1. infinite-layer SrCuO₂ (space group P4/mmm, tetragonal), at a pressure of 4 GPa: OFR2 volume 12.6 Å³ per atom
2. HfVMo₂N₄ (space group P3m1, trigonal), under biaxial strain of +1% in the (0001) plane: r2SCAN-L (remark: doubtful: the average over energy may be far from the value at the Fermi level itself, and can even change the other way) near-Fermi-level density of states (DOS, window half-width ≈ 0.2 eV) 0.478 states/eV per atom
3. SrCaCu2F8 (space group I422): SevenNet-0 (machine-learned potential) wavenumber of the lowest-lying optical phonon at the Brillouin zone centre (negative if imaginary) 87.08 cm-1
4. Nb₄W₃Mo₂ (space group P3̄m1, trigonal): GGA-PBEsol wavenumber of the lowest-lying optical phonon at the Brillouin zone centre (negative if imaginary) 109.3 cm-1
5. Ir3Au5 (space group P4/mmm): vdW-DF-C09 volume 16.0 Å³ per atom
6. Y₄AgAuZn₂ (space group Pmm2, orthorhombic): MACE-MPA-0 (machine-learned potential) E_form -0.49 eV atom⁻¹
7. Ba₃SSe₂ (space group Immm, orthorhombic), [001]–[100] shear strain: +4.5%: TASK (remark: doubtful) m_e* 0.43 m_e
8. Ti₄PdPtNi₂Si₄ (space group Pm, monoclinic), using the Hf₄PdPtNi₂Si₄ cell parameters: r²SCAN directionally averaged hole effective mass (harmonic mean) 1.079 m_e
9. Ru2FeAl (space group Fm-3m), +1.6% biaxial strain in the (110) plane, other dimensions held: GGA-PBEsol (remark: not the ground state) μ_orb of the most magnetic element 0.079 Bohr magnetons, E_strain 10.86 meV/atom, mean in-plane stress (negative in compression) 8.330 GPa
10. ordered MnIn₀.₂Al₀.₈ (space group P4/mmm, tetragonal): GGA-PBEsol E_form -0.13 eV atom⁻¹
11. Co5In2Ni (space group R3m), -1% biaxial strain in the (10-10) plane: PBEsol+DMFT largest long-lived d-shell local moment in the paramagnetic state 1.192 Bohr magnetons, maximum equal-time d-shell moment 1.738 Bohr magnetons, quasi-particle mass in units of the bare band mass 2.698
12. TiAgGe2 (space group P4/nmm): HSE03 computed VBM–CBM gap 0.00 eV
13. MgIr₂Si₂ (space group Pmmn, orthorhombic): r²SCAN near-Fermi-level density of states (DOS, window half-width ≈ 0.2 eV) 0.278 states/eV per atom
14. tetradymite-type Bi₂Se₂Te, under uniaxial strain of +2.4% in the [0001] direction: rev-vdW-DF2 50th-percentile optical transition energy 2.039 eV, E_strain 1.495 meV/atom, longitudinal stress in uniaxial tension (+) or compression (−) 0.639 GPa
15. ordered AlSb₀.₅P₀.₅ (space group I4̄2d, tetragonal), at a pressure of 2 GPa: TASK computed E_g (direct) 1.721 eV
16. PbGe₁₃Si₂ (space group P3m1, trigonal): r²SCAN E_form 0.08 eV atom⁻¹